Calculated properties

With r²SCAN, we obtain for Al2 Fe9 Zn1 in P-3m1, No. 164 a second-order elastic constant C13 of 80.40 GPa, a second-order elastic constant C33 of 348.3 GPa, a second-order elastic constant C44 of 49.63 GPa, a maximum site-projected spin moment of 2.643 μ_B, a Hill-averaged Poisson ratio of 0.366 and a longitudinal wave speed c_L in a polycrystal of 5.759 km/s.
Calculations on Co1 Cu3 Ni1 in Imm2, No. 44 (at 10 GPa) with OFR2 yield a magnetic moment of 0.4 μ_B/atom.